{"formula": "MgZr5N6", "sg": "C2/m", "case": "dilute Sb solute", "xc": "r2SCAN", "solution energy of Sb [eV]": 4.33, "Sb solution enthalpy at saturation [eV]": 4.33, "Sb-induced volume change per dopant atom [Å^3]": 5.4}